EAM (force field) run on AgCuAl in P3m1 finished: elastic constant C44 = 32.80 GPa, Poisson's ratio (Hill average) = 0.360, longitudinal speed of sound in a polycrystal = 4.874 km/s, transverse speed of sound in a polycrystal = 2.282 km/s, elastic Debye temperature = 307.7 K
r²SCAN run on YC6 in Pm-3m finished: volume = 9.5 Å³ per atom
PBEsol run on TaNb in Pm-3m finished: phonon-limited resistivity at 300 K = 14.0 μΩ cm; vs observed: Nb0.5Ta0.5 (alloy, Im-3m): resistivity 16.66 μΩ cm (300 K, drawn wire)
PET-OMAD-S (machine-learned potential) run on InAl2P2Sb in P3m1 finished: volume = 24.4 Å³ per atom